We ran LDA on As4Se3 (space group R-3m) (at 1.5 GPa) and found that its lowest optical phonon frequency at Γ (imaginary shown as negative) is 51.84 cm-1.
When WMoAl₂ (space group #47) is calculated with PET-OMAD-S (machine-learned potential), the lowest optical phonon frequency at Γ (imaginary shown as negative) is -81.60 cm-1.
When Ga₅PBi₃Sb (space group #160) is calculated with PBEsol, the lowest optical phonon frequency at Γ (imaginary shown as negative) is 24.68 cm-1.
We ran LDA on Ge₂S₃Se (space group #6) (+2% equibiaxial strain in (100)) and found that its lowest optical phonon frequency at Γ (imaginary shown as negative) is 95.25 cm-1.